Simulation summary

DFT (r2SCAN) predicts that the neutral point defect Se_S (site 1 of 2) in AgS2SeY4 [P2/m] (32-atom cell) has a density of states within about 0.4 eV of the Fermi level of 0.511 states/eV per atom.

DFT (r2SCAN) predicts that a (010) slab of AsCdPPb [Cc] (4.3 Å film) has a mean distance to the nearest neighbour of 2.549 Å, a distance between the film's outermost nuclei of 2.811 Å and a shortest distance between two atoms of 2.515 Å.

hybrid DFT (HSE06) predicts that the point defect Au_Zr in SZr [P4/nmm] (1 in 16) (remark: doubtful: the cell isn't fully relaxed) has a density of states within about 0.4 eV of the Fermi level of 0.438 states/eV per atom.

optB88-vdW predicts that the point defect Si_Al in AlCu2Hf [P6_3/mmc] (1 in 8) (remark: doubtful: it includes the strain energy of another functional's geometry) has a substitution energy of 0.28 eV.